Calculated properties

* NiCo₃Lu₂Si₄ in Ibam, Ibam order with 50% unlike pairs: DFT (r2SCAN) formation energy -0.77 eV atom⁻¹
* Ru₂ScSb₂ in I4/mmm: RPA@r2SCAN formation energy -0.21 eV atom⁻¹
* LiAlC in P63/mmc: DFT (r2SCAN) formation energy -0.05 eV atom⁻¹
* Li2CuSbS4 in Pc: DFT (r2SCAN) formation energy -0.78 eV atom⁻¹
* Hf₂Sc₃N₄ in R3̄m: N12 formation energy -1.61 eV atom⁻¹
* PbGa₂BaO₆ in R3̄: hybrid DFT (HSE06) formation energy -1.84 eV atom⁻¹
* Ga₃V₂Si in Fdd2: DFT (LDA) (remark: doubtful: it includes the strain energy of another functional's geometry) formation energy -0.11 eV atom⁻¹
* C₄H₆N₂Te₃ in P2₁/c: mBEEF (remark: doubtful: it includes the strain energy of another functional's geometry) formation energy 0.18 eV atom⁻¹